Computed values

Q: What does r²SCAN give for Mn5Ta4Ti [P4/mmm]?
A: The volume scaling exponent of the magnetic moment is 26.0 and the bulk modulus (K) is 232 GPa.

Task: estimate the r2SCAN+U result for Ba2Co3F10 [C2/m].
Answer: volume scaling exponent of the magnetic moment 0.02 and bulk modulus (K) 74.1 GPa

Q: What does r²SCAN give for B2HfV [Amm2]?
A: The volume scaling exponent of the magnetic moment is 8.70 and the bulk modulus (K) is 218 GPa.

Task: estimate the r2SCAN+U result for SrVO3 [I4/mcm].
Answer: volume scaling exponent of the magnetic moment 0.89 and bulk modulus (K) 176 GPa

Task: estimate the r²SCAN result for C9Fe4La7 [C2/m].
Answer: volume scaling exponent of the magnetic moment 3.56 and bulk modulus (K) 92.1 GPa

Task: estimate the r²SCAN result for MnSn [P63/mmc].
Answer: volume scaling exponent of the magnetic moment 0.68 and bulk modulus (K) 64.0 GPa

Q: What does r2SCAN+U give for Ni2O12RuSr6 [C2/m]?
A: The volume scaling exponent of the magnetic moment is 0.95 and the bulk modulus (K) is 121 GPa.

Task: estimate the r²SCAN result for Co13Fe2 [P-1].
Answer: volume scaling exponent of the magnetic moment 0.44 and bulk modulus (K) 206 GPa

Task: estimate the r²SCAN result for BaCa3Pd [Pm-3m].
Answer: volume scaling exponent of the magnetic moment -0.08 and bulk modulus (K) 24.0 GPa

Q: What does r²SCAN give for LaSiY [I4/mmm]?
A: The volume scaling exponent of the magnetic moment is 1.70 and the bulk modulus (K) is 57.0 GPa.

Task: estimate the r²SCAN result for Al8Mn4Y [I4/mmm].
Answer: volume scaling exponent of the magnetic moment 1.44 and bulk modulus (K) 95.5 GPa

Task: estimate the r²SCAN result for CoFeGa2Hf2Ir2 [P-4m2].
Answer: volume scaling exponent of the magnetic moment 6.33 and bulk modulus (K) 157 GPa

Q: What does r²SCAN give for Ga5Ir6Mn [Immm]?
A: The volume scaling exponent of the magnetic moment is 0.30 and the bulk modulus (K) is 243 GPa.

Task: estimate the r²SCAN result for GdCoSi [P4/nmm].
Answer: volume scaling exponent of the magnetic moment 0.05 and bulk modulus (K) 92.3 GPa

Task: estimate the r²SCAN result for Co2YZn3 [Imma].
Answer: volume scaling exponent of the magnetic moment 1.21 and bulk modulus (K) 108 GPa

Q: What does r²SCAN give for Co3NdP2 [Pmmn] (remark: 4f moments left out)?
A: The volume scaling exponent of the magnetic moment is 2.63 and the bulk modulus (K) is 162 GPa.